First-principles data

Task: estimate the harmonic transition-state theory on r2SCAN+rVV10//rev-vdW-DF2 result for CH₃CH(CH₃)OH* → CH₃CH(CH₃)O* + H* on Mo(110) already carrying 2.9 × 10¹⁴ (CH₃)₃CN/cm² (periodic surface cell of 1.75 square nanometres) (remark: the same calculation in rev-vdW-DF2 missed its lab check on clean surfaces' barriers; any barrier to entering the layer is left out; may be too fast, as any rise to the separated fragments isn't counted).
Answer: log10 of the reaction probability per collision from the gas (300 °C, if the layer doesn't block it) -0.3

Task: estimate the harmonic transition-state theory on r2SCAN+rVV10//rev-vdW-DF2 result for the dissociation of adsorbed HCOOH to adsorbed HCO and OH on the Ir(211) surface with CH₂CHCH₂ preadsorbed at a coverage of 1.8 nm⁻² (periodic surface cell of 1.09 square nanometres) (remark: the same calculation in rev-vdW-DF2 missed its lab check on clean surfaces' barriers; any barrier to entering the layer is left out).
Answer: log10 of the reaction probability per collision from the gas (300 °C, if the layer doesn't block it) 0.0

Q: What does harmonic transition-state theory on optB88-vdW//rev-vdW-DF2 give for HCOOH* dissociating to HCO* + OH* on Rh(111) carrying 1.3 preadsorbed (Cp) per square nanometre (periodic surface cell of 1.57 square nanometres) (remark: the same calculation in rev-vdW-DF2 missed its lab check on clean surfaces' barriers; any barrier to entering the layer is left out)?
A: The log10 of the reaction probability per collision from the gas (300 °C, if the layer doesn't block it) is -0.5.

Q: What does harmonic transition-state theory on r2SCAN+rVV10//rev-vdW-DF2 give for the reaction SiH3N(CH3)2* → N(CH3)2* + SiH3* on Ru/Si-terminated CsCl-type RuSi(110) precovered with 12.3 F per nm² (periodic surface cell of 0.97 square nanometres) (remark: the same calculation in rev-vdW-DF2 missed its lab check on clean surfaces' barriers; the layer has a lower arrangement that the search missed; the surface itself rearranges; counts from the reactant's rearranged layer; the top may be too high, as its layer is in a higher form than the reactant's; may include a further rebuilding of the surface; only an estimate, as no saddle converged; may be too fast, as any rise to the separated fragments isn't counted)?
A: The log10 of the reaction probability per collision from the gas (300 °C, if the layer doesn't block it) is -50.6.

Task: estimate the harmonic transition-state theory on RPBE//rev-vdW-DF2 result for the reaction AlI3* → AlI2* + I* on Al/Ni-terminated NiAl(110) precovered with 2.4 acac per nm² (1.64 nm² cell, acac: acetylacetonate) (remark: the saddle has no imaginary mode on a rigid slab; DFT didn't follow the whole path; may be too fast, as any rise to the separated fragments isn't counted).
Answer: log10 of the reaction probability per collision from the gas (300 °C, if the layer doesn't block it) -11.4

Q: What does harmonic transition-state theory on rev-vdW-DF2 give for the reaction Ru(cymene)(chd)* → Ru(cymene)* + chd* on Ru(0001) precovered with 3.8 NH per nm² (1.59 nm² cell, chd: 1,3-cyclohexadiene, cymene: p-cymene) (remark: this method missed its lab check on clean surfaces' barriers; the path may rise further; any barrier to entering the layer is left out; only an estimate, as no saddle converged; may be too fast, as any rise to the separated fragments isn't counted)?
A: The log10 of the reaction probability per collision from the gas (300 °C, if the layer doesn't block it) is -5.8.

Q: What does harmonic transition-state theory on optB88-vdW//rev-vdW-DF2 give for the reaction WOF4* → WOF3* + F* on Si-terminated tetragonal WSi2(112) precovered with 7.2 H per nm² (1.24 nm² cell) (remark: the same calculation in rev-vdW-DF2 missed its lab check on clean surfaces' barriers; the barrier may be too high, as the path starts above the reactants' lowest state; the layer rearranges into a higher form than its reference, and a lower one may exist; any barrier to entering the layer is left out; may be too fast, as any rise to the separated fragments isn't counted)?
A: The log10 of the reaction probability per collision from the gas (300 °C, if the layer doesn't block it) is -4.8.